DFT results

| crystal | symmetry | case | functional | result |
|---|---|---|---|---|
| ordered W0.75Mo0.25O3 | I4mm, no. 107 | external pressure of 3 GPa | HSE | calculated VBM–CBM gap 1.49 eV |
| Mg2Ir3Ga | R-3m, no. 166 | - | SevenNet-l3i5 (machine-learned potential) | heat of formation -0.42 eV per atom |
| Ni2Al3 | I4/mmm | - | rMS-RPBEl | volume per atom 12.8 Å³ per atom |
| Mn2Co4AlSn | R-3m, no. 166 | with the lattice vectors of Mn2Co4AlGe | r²SCAN | transverse sound velocity vt of the polycrystalline aggregate 3.801 km s⁻¹; Debye characteristic temperature from elastic data 560.5 K |